First-principles data

compound & symmetry & case & functional & average volume per atom [Å^3/atom] \\
\hline
Fe₄SiSb & P4/mmm, #123 & - & r²SCAN & 19.4 \\
TiCuSi & Pnma, #62 & spin polarisation off & r²SCAN & 13.6 \\
CdIBr & Pmmn, #59 & - & rev-vdW-DF2 & 36.8 \\
Hf₃Hg₂N₂ & R3̄m, #166 & - & r²SCAN & 15.8 \\
AcTiO₃ & I4/mcm, #140 & spin polarisation off & r²SCAN & 12.8 \\
InGa₃Se₅ & P1, #1 & - & r²SCAN+rVV10 & 26.6 \\
Pd₅AlTe₂ & I4/mmm, #139 & - & r²SCAN & 19.1 \\
Li₆TlPb₈Cl₂₄ & C2, #5 & - & HSEsol & 27.3 \\